Computed values

Crystal; Space group; Case; Method; Remark; Result
Nb2CN; C2/m; (010) surface, 7.9 Å thick film; r²SCAN; -; N(E) within ~0.2 eV of E_F 0.432 states/eV per atom
TaW; Cmmm; (010) surface, 11.6 Å film; PBE; -; N(E) within ~0.2 eV of E_F 0.809 states/eV per atom
Heusler LiAg2Sn; -; (110) surface, 4.6 Å thick film; PBE+D2; -; N(E) within ~0.2 eV of E_F 0.344 states/eV per atom
MoP; -; (10-10) film, about 14 Å thick; PBEsol; -; N(E) within ~0.2 eV of E_F 0.533 states/eV per atom
CoFe; -; (110) film, about 10 Å thick, with Mo for the outermost Fe; PBE; -; "N(E) within ~0.2 eV of E_F 1.130 states/eV per atom; spin polarization ratio near the Fermi energy -15.28 %; highest spin magnetic moment among all atomic sites 2.724 μ_B"
IrCoNiCu; Pmm2; (110) surface, 6.4 Å film; PBE; -; "N(E) within ~0.2 eV of E_F 1.348 states/eV per atom; highest spin magnetic moment among all atomic sites 1.948 μ_B"
iridium phosphide Ir2P; Fm-3m; (111) surface, 16.1 Å thick film; LDA; doubtful; N(E) within ~0.2 eV of E_F 0.357 states/eV per atom
Fe3Ga intermetallic; -; film with its surfaces parallel to the (111) planes, thickness ≈ 8 Å, Mn substituted for the outermost Fe; PBE; -; "N(E) within ~0.2 eV of E_F 1.030 states/eV per atom; spin polarization ratio near the Fermi energy -42.55 %; highest spin magnetic moment among all atomic sites 3.221 μ_B"
zirconium copper silicide ZrCuSi2; P4/nmm; (100) surface, 7.3 Å thick film; AM05; -; N(E) within ~0.2 eV of E_F 0.567 states/eV per atom
titanium aluminum nitride Ti2AlN; P6_3/mmc; (11-20) surface, 7.4 Å thick film; PBEsol; -; N(E) within ~0.2 eV of E_F 0.642 states/eV per atom
copper oxide CuO; P4_2/mmc; (101) surface, 10.3 Å thick film; PBE+D3(BJ); -; N(E) within ~0.2 eV of E_F 0.622 states/eV per atom
SnPtTe4; C2/m; (100) surface, 21.9 Å film; r²SCAN; -; N(E) within ~0.2 eV of E_F 0.349 states/eV per atom
Fe3CoNi2 intermetallic; C2/m; (010) surface, 3.6 Å thick film; PBEsol; -; "N(E) within ~0.2 eV of E_F 1.393 states/eV per atom; spin polarization ratio near the Fermi energy -72.71 %; highest spin magnetic moment among all atomic sites 2.958 μ_B"
NiAl3 intermetallic; C2/m; -; PBE; -; "N(E) within ~0.2 eV of E_F 0.466 states/eV per atom; Fermi-surface average of v_F 6.576 10⁵ m/s"
sodium gold cadmium germanide NaAu2CdGe2; Imm2; (100) surface, 6.4 Å thick film; PBEsol; doubtful; N(E) within ~0.2 eV of E_F 0.274 states/eV per atom
Co2Cu intermetallic; I4/mmm; -; PBE; -; "N(E) within ~0.2 eV of E_F 0.943 states/eV per atom; Fermi-surface average of v_F 3.423 10⁵ m/s; spin polarization ratio near the Fermi energy -67.36 %; highest spin magnetic moment among all atomic sites 1.637 μ_B"